1. orthorhombic InB₂Sb₃ (No. 44): PET-MAD-S 1.6 (machine-learned potential) (remark: without LO-TO splitting) highest Γ-point phonon frequency 543 cm⁻¹
2. orthorhombic InBr (No. 63): LDA (remark: without LO-TO splitting) highest Γ-point phonon frequency 110 cm⁻¹